Simulation summary

* pre-reaction complex of the gas-phase abstraction Zr(N(CH3)2)4 + H → Zr(CH3NCH2)(N(CH3)2)3 + H2, multiplicity: doublet: ωB97X-D3(BJ) sum of atomic spin populations over the first reactant 0.76